Calculated properties

- m-HfO2, Se atom occupying an O lattice site, on the O site with 4 Hf neighbours at a mean 2.20 Å, net spin 0 μB at charge +6 and 1 μB at charge +5, in a metastable form at charge +6: hybrid DFT (HSE06) (remark: it has rearranged away from the named sites; one charge is never the lowest (negative U); an unsure charge correction; other motions may carry the capture; the carrier changes its orbital on the way; one vibration describes it poorly; such barriers missed their lab check, and real ones can be far lower) Marcus barrier for electron capture in charge state +6 0.70 eV